{"formula": "Ti2Co3Si2", "sg": "R3m", "xc": "r2SCAN", "states at the Fermi level [per eV per atom]": 0.50}
{"formula": "Ta3VCr7Al", "sg": "P3m1", "xc": "r2SCAN", "interband ε2 (3 eV)": 23, "interband ε2 (5 eV)": 12}